Computed values

monoclinic S11 V9 (C2/m, #12) by DFT (r2SCAN) (remark: the magnetic order is undecided) => maximum on-site magnetic moment 2.09 μB, μ_0M_s 0.00 T
cubic Fe1 Sc1 (Pm-3m, #221), (110)-oriented surface by DFT (r2SCAN) => electron work function 3.64 eV
cubic Rh1 Sc1 Te1 (F-43m, #216), (331)-oriented surface by r2SCAN+rVV10 (remark: may be polar) => γ_surf 1.49 J m-2
triclinic ordered Mg0.5Cd0.5GeAs0.5P1.5 (P1, #1) by r2SCAN+rVV10 => shear modulus 35 GPa, E-modulus 90 GPa